Calculated properties

According to r²SCAN, averaged at 300 K, T2-MgAl2C2 has a mean hole mass of 0.64 mₑ.
According to r²SCAN, K3SrGa in P-3m1 has a formation energy of -0.17 eV per atom.
According to rev-vdW-DF2, NbOBr2 in P-1 has a density of 4.85 g/cm³.
According to r²SCAN, Mg2PtAl in P63/mmc has a density of 6.35 g/cm³, an energy above competing phases of -65 meV/atom, a cohesive energy of 3.93 eV/atom and a states at Fermi level of 0.27 per eV per atom.
At the PBEsol level, Lu2Rh3Pt in R-3m shows a formation energy of -0.82 eV per atom.
At the rev-vdW-DF2 level, NaSnN in P63mc shows a formation energy of -0.18 eV per atom.
According to r²SCAN, CaInAl in Pnma has a density of 4.07 g/cm³, an energy above competing phases of 52 meV/atom, a cohesive energy of 3.12 eV/atom and a states at Fermi level of 0.30 per eV per atom.
According to r²SCAN, BaAc2AgO5 in P4/mbm has a volume of 17.4 Å³ per atom.
According to r²SCAN+rVV10, Au3NbSe4 in P-43m has a formation energy of -0.32 eV per atom.
At the r²SCAN level, Ba2TaSbO6 in R3 shows a density of 6.91 g/cm³, an energy above competing phases of 110 meV/atom and a cohesive energy of 5.90 eV/atom.
At the PBEsol level, Sc3MgZr4Pt8 in Pm-3m (wavelength: 633, thickness: 10) shows a least plasma energy over polarisations of 5.59 eV, a ratio of the second-greatest to the greatest of the three principal plasma energies of 1, a reflectance at 633 nm of 58 %, a plasmonic quality −ε1/ε2 at 633 nm of 0.62, a lightness L* of 75 and a redness a* of 3.
At the r²SCAN level, AcScSe2S in Cmcm shows a volume of 25.6 Å³ per atom.
At the r²SCAN+rVV10 level, LiInSiTe4 in I-4 shows a density of 4.72 g/cm³, an energy above competing phases of 21 meV/atom and a cohesive energy of 3.18 eV/atom.
According to r²SCAN+rVV10, brannerite-type MgV2O6 in C2/m has a density of 3.76 g/cm³, an energy above competing phases of -11 meV/atom and a cohesive energy of 5.90 eV/atom.
According to PBEsol, BaRh2Ge2 in I4/mmm has a product of λ and the phonons' mean square energy of 51 meV² and a logarithmic mean energy of the phonons that couple of 13.1 meV.
According to r²SCAN, CuTiSe2 in P3m1 (remark: the magnetic order is undecided) has a net magnetic moment of 0.25 μB per atom.